Calculated properties

r2SCAN+rVV10 predicts that one N2 molecule on free-standing graphene with a divacancy whose 4 rim atoms are replaced by O (at the transition state for passing through) has a vertical distance from the center of mass (COM) to the sheet's midplane of 0.00 Å, a COM-to-defect-center distance projected onto the sheet plane of 0.00 Å, an acute angle between the molecule's axis and the sheet's normal of 26 degrees, a Bader charge q of the molecule of -0.02 e, a shortest N(molecule)–O(sheet) distance of 2.30 Å and a N-N bond length in the molecule of 1.097 Å.